First-principles data

BaIn2Se4 [I422, #97] / PBEsol / ε(0) 11.7
Ti2Rh [I4/mmm, #139], -3.6% biaxial strain parallel to (001), zero out-of-plane strain / HISS / lowest q = 0 optical phonon frequency ν_opt (minus sign if imaginary) 208.6 1/cm
niobium disulfide [R-3m, #166] / LDA (VWN) / average DOS within approximately ±0.2 eV of the Fermi level 0.633 states/eV per atom / average Fermi velocity 4.213 10⁵ m/s
Ba2Au4ZnGaIn2 [C222, #21], (001) biaxial strain, ε = -1% / MACE-MPA-0 (machine-learned potential) (remark: without LO-TO splitting) / top zone-centre optical mode 137 1/cm